1. Bi2ZnLa6 (10-10) surface [#189], 22.4 Å slab: r2SCAN work function 2.79 eV
2. BaAg3Sn [I4mm], (100) surface, 7.4 Å film: mTASK work function 2.98 eV
3. Al2Y4O, (100) film, slab thickness of about 11 Å, indexed in the ordered cell, Y atoms nearest the surface replaced with Er: PBEsol work function 3.01 eV
4. In3NiPd (10-10) surface [#164], 3.8 Å slab: r2SCAN work function 4.28 eV
5. GaCuLa (10-10) surface [#189], 18.2 Å slab: r2SCAN work function 2.73 eV
6. Ni2PTe2 [#194], sheet, layer number N = 1: LDA (remark: doubtful) work function 4.47 eV
7. NiLaSi2, (11-20) film, slab thickness of about 8 Å, indexed in the ordered cell, La atoms nearest the surface replaced with Y: vdW-DF-cx work function 3.97 eV
8. Sc5CN4 (0 0 1) surface [#87], 4.5 Å slab: rev-vdW-DF2 work function 4.12 eV